First-principles data

compound, space group, system, theory, remark, result
ordered ZnS0.25Se0.75, "P-43m, #215", "neutral Zn vacancy, 32-atom supercell, referenced to the pure elements", LDA, doubtful: it includes the strain energy of another functional's geometry, formation enthalpy 3.40 eV
Ge2S3Se, Cm, "P substituting for S (site 2 of 3), 5.56% P", HSE06+D3(BJ), -, calculated widest DOS gap near the Fermi level EF 1.845 eV; calculated energy gap between occupied and unoccupied states 1.845 eV; net magnetic moment of the simulation cell (spin only) 1 μ_B; largest single-site spin moment (m_max) 0.373 μ_B
Y4Hf3 intermetallic, "I4/mmm, #139", -, r²SCAN, -, atomic volume 27.8 A^3/atom
TaAgPdCu intermetallic, "P4/nmm, #129", -, MACE-MPA-0 (machine-learned potential), -, mixing energy relative to TaAg2Cu and TaPd2Cu in the P4/mmm structure 7.943 meV per atom